compound	space group	system	method	remark	defect formation energy [eV]
WTiMo2Te8	Pmm2	neutral Ti-on-Mo antisite (site 1 of 2), 24-atom cell, from the pure elements	PET-OMAD-S (machine-learned potential)	doubtful: it includes the strain energy of another functional's geometry	-1.1